Calculated properties

GGA-PBEsol predicts that (10-15)[1-210] symmetric tilt grain boundary in hcp Hf (remark: the same calculation in r2SCAN missed its lab check; may depend on the cell's size) has a grain boundary energy of 0.943 J/m².
r²SCAN gives CaCu5-type YCu5 (r2SCAN-relaxed structure) a mean Fermi velocity of 7.13 ×10⁵ m/s.
ωB97M-V//r2SCAN+rVV10 gives the reaction Ru(dmbd)(CO)2* + H2 → RuH(CO)2(dmbd·H)* (and then RuC8H12O2 leaves to the gas) on amorphous HfO2 with 6.7 OH per nm², carrying the product of Ru(dmbd)(CO)3 → Ru(dmbd)(CO)2* + CO (1.19 nm² cell) (remark: not checked against measurements; one patch of a glass that a learned potential made; the precursor's own reaction is doubtful) a reaction energy (from the separated reactants to the adsorbed products, with the surface annealed) of -0.42 eV, a reaction energy (from the separated reactants to the separated products, with the surface annealed) of 0.57 eV and a desorption energy of the gaseous product of 0.99 eV.
r2SCAN+rVV10 predicts that the reaction SiH2(NEt2)2 → C8H21N2Si* + H* (by C-H scission; SiH2(NEt2)2 = bis(diethylamino)silane) at a full inhibitor layer of (dimethylamino)trimethylsilane (bound by SiMe3(NMe2) → SiC5H14N* + ½ H2; 2.0 per nm²) on bare Mo(110) (1.54 nm² cell) (remark: the inhibitors move aside, over an unknown barrier) has a Bader charge of the reacting Mo atom at the transition state of 0.23 e, a Bader charge of the reacting C atom at the transition state of -0.23 e and a Bader charge of the reacting H atom at the transition state of -0.15 e.
rev-vdW-DF2 predicts that Rh(C2H4)(PF3)2(ads) → Rh(PF3)2(ads) + C2H4(ads) on mixed-terminated (Al/Rh) RhAl(110) (remark: this method missed its lab check; no saddle was found on the path) has an energy of the proposed path's top above the adsorbed reactant of 0.24 eV.
harmonic transition-state theory on RPBE//rev-vdW-DF2 gives loss of one H atom from adsorbed CH3CH2CH2CH to the surface, forming CH3CH2CH2C* and H*, on Si-terminated WSi2(112) in the tetragonal phase a log10 of the forward rate constant in s⁻¹ (200 °C) of 5.8, a log10 of the forward rate constant in s⁻¹ (300 °C) of 7.1, a log10 of the forward rate constant in s⁻¹ (400 °C) of 8.1 and a log10 of the backward rate constant in s⁻¹ (300 °C, per site at unit coverages) of 4.3.
r2SCAN+rVV10 predicts that tetragonal (P4mm) BaTiO3(001) sandwiched between short-circuited Pt(001) electrodes (21 cation planes thick, ending in TiO2, fcc Pt strained to fit the film, abrupt single-domain model, planes counted from the interface that the polarization points away from) (remark: not checked against measurements) has an out-of-plane polar cation-anion offset in cation plane 19 of 0.10 Å, an out-of-plane polar cation-anion offset in cation plane 20 of 0.06 Å and an out-of-plane polar cation-anion offset in cation plane 21 of 0.13 Å.
rev-vdW-DF2 predicts that Zr(NMe2)4 adsorbed on TiN(111), with a full layer of O in the places of the next N (molecular adsorbate, areal density 0.68 nm⁻²) (remark: partly dissociated, with a bond stretched by over 18%; an idealized termination; at best metastable, as a reacted form is lower in r2SCAN+rVV10; a bond of the surface opens) has a shortest bond from adsorbate N to surface Ti of 1.98 Å.
rev-vdW-DF2 gives Hf(NEt2)4 adsorbed on Ru(0001), with a quarter layer of O in hcp hollows (2×2) (molecular adsorbate, areal density 0.57 nm⁻²) (remark: not checked against measurements) an adsorption energy (negative if bound) of -2.59 eV.
r²SCAN gives layered hexagonal (held flat) AlN with Gd on 33.3% of the cation sites (stress-free, one quasi-random Al32Gd16N48 cell) (remark: the same calculation in HSE06 missed its lab check; 4f levels left out) a calculated band gap (counting any defect levels) of 1.66 eV.
transition-state theory on r2SCAN+rVV10 gives the reaction O-GaEt2* → O-GaHEt* + CH2=CH2 (β-hydride elimination; following O-H* + GaEt3 → O-GaEt2* + C2H6; the grafted Ga is bonded to one O and one OH of the surface) on α-cristobalite SiO2(101) surface with a single-silanol density of 4.9 nm⁻² (lateral cell area of 1.63 nm²) (remark: not checked against measurements) a log10 of the rate constant of crossing the barrier in s⁻¹ (100 °C) of -12.6, a log10 of the rate constant of crossing the barrier in s⁻¹ (200 °C) of -7.1, a log10 of the rate constant of crossing the barrier in s⁻¹ (300 °C) of -3.5 and a log10 of the rate constant of crossing the barrier in s⁻¹ (400 °C) of -1.0.
scalar-relativistic r2SCAN gives a single gas-phase pair of neutral Ge and Se atoms (lowest state identified, negative values mean the selenium end is negative) a dipole moment (0.25 Å apart) of 2.33 D, a dipole moment (0.3 Å apart) of 2.14 D, a dipole moment (0.35 Å apart) of 1.90 D, a dipole moment (0.4 Å apart) of 1.51 D, a dipole moment (0.45 Å apart) of 1.28 D and a dipole moment (0.5 Å apart) of 0.73 D.
r2SCAN+rVV10 gives the reaction Si-O + NH3 → Si-NH2 + H-O of one molecule with one Si-O bond in methyl-terminated OSG (SiCOH) with Me/Si ≈ 0.67 (Si27C18O45H54 cell) (at one 1.63 Å bond selected for a low product energy, attacked Si coordinated by 3 O and 1 C, leaving O by 2 Si, Si–O–Si angle 138°) (remark: this method missed its lab check on reaction energies; the glass is a bond-switching model) a reaction energy (from the free gas and the empty glass, negative if favourable) of 0.05 eV.
RPBE//rev-vdW-DF2 gives the decomposition of the BH adsorbate to B and H adatoms on rhodium (211) (remark: not checked against measurements) a reaction energy (each species adsorbed separately) of -0.27 eV.
HSE06+D3(BJ) predicts that the O-centered Al₂O dangling bond near the monolayer MoS2–amorphous Al2O3 interface after H addition (1.2 Å deep in a-Al2O3, measured from interface 1) (remark: one site in one model; the defect moves or rebonds away from this site; includes a wider rearrangement of the stack; its depth differs with its charge; a lower structure may be missing; not checked against measurements) has a binding energy (positive if bound) relative to a free H atom (Fermi level at the VBM of monolayer MoS2) of 4.31 eV.
r2SCAN+rVV10 gives t-phase ZrO2 (space group P42/nmc) with 6.25 cation% Ti (epitaxially strained to the (001) plane of the polar phase at 0% biaxial strain, in its own lowest-energy orientation, single Zr30Ti2O64 SQS) an effective coordination number of Ti of 4.4, a mean bond length of Ti of 1.901 Å, an effective coordination number of Zr of 6.4, a mean bond length of Zr of 2.139 Å, an effective coordination number of O of 3.1 and a mean bond length of O of 2.120 Å.
r2SCAN+rVV10//rev-vdW-DF2 predicts that Mo(NH)Cl3/β-Mo2N(001) (mixed Mo/N termination) (remark: the same calculation in rev-vdW-DF2 missed its lab check; the program warned about an electronic state) has a formation energy (against Mo(s), HCl(g), NH3(g) and H2(g)) of -5.88 eV.
scalar-relativistic r2SCAN predicts that an isolated pair of neutral Si and Ag atoms (lowest electronic state found, the interaction energy over the bare nuclei's repulsion) (remark: not checked against measurements) has a screening function (1.1 Å apart) of 0.00724, a screening function (1.2 Å apart) of 0.00492, a screening function (1.3 Å apart) of 0.00333, a screening function (1.4 Å apart) of 0.00223, a screening function (1.5 Å apart) of 0.00144 and a screening function (1.6 Å apart) of 0.000856.
rev-vdW-DF2 gives (3-aminopropyl)triethoxysilane adsorbed on bare RuO2(110) (molecular adsorbate, areal density 0.85 nm⁻²) (remark: the same calculation in r2SCAN+rVV10 missed its lab check; at best metastable, as a reacted form is lower in r2SCAN+rVV10) an adsorption energy (negative if bound) of -3.65 eV.
PBE0-D3(BJ)//ωB97X-D3(BJ) gives OH⁻ formation from TiCl2(OH) by gas-phase DEA with loss of neutral TiCl2 (remark: not checked against measurements) a thermochemical threshold energy at 0 K of 3.26 eV.
CCSD(T)//ωB97X-D3(BJ) gives the gas-phase ion-pair formation e⁻ + YHEt2 → YHEt⁺ (rearranged) + C2H5⁻ + e⁻ (remark: not checked against measurements) a thermochemical threshold energy at 0 K of 8.64 eV.
r²SCAN predicts that the N-on-O substitution in a metal-insulator-metal stack (monoclinic HfO2(010), Mo(110) electrodes, 5.6 added O/nm²) (interface 1, 1.7 Å from the electrode's outermost plane, site bonded to 2 Hf and 1 Mo, 9.4×10¹³ /cm²) (remark: one site in one model; not checked against measurements) has a formation energy at the electrode's Fermi level (against N2 molecules and O2 molecules) of 3.06 eV.
rev-vdW-DF2 gives decomposition of adsorbed CHC to adsorbed CH and adsorbed atomic carbon on Co/Si-terminated CoSi2(110) a C-C distance in the transition state (breaking bond) of 2.72 Å, a magnitude of the transition state's imaginary frequency (rigid slab) of 173 cm-1, a net Bader charge on the adsorbate in the transition state of -3.18 e and a zero-point correction to the forward barrier of -0.05 eV.
HSE06 on r2SCAN geometries (VASP) gives N on Si's site at the coherent twin boundary on (111) in Si [Fd-3m] (charge +1, relative to its site in the bulk) (remark: not checked against measurements) a site energy (1.2 Å from the fault's middle, in hexagonal stacking) of 0.008 eV, a site energy (2.0 Å from the fault's middle, in cubic stacking) of -0.005 eV and a site energy (5.1 Å from the fault's middle, in cubic stacking) of -0.002 eV.